[GGA-PBEsol] isolated Rh atom on bare Ge(100) with tilted surface dimers in p(2×2) order, incl. any reaction with the surface (remark: the same calculation in r2SCAN+rVV10 missed its lab check; an atom lies within the surface; it reacts with the surface, and a lower structure may well be missing): binding energy against the free atom (positive if bound) = 7.30 eV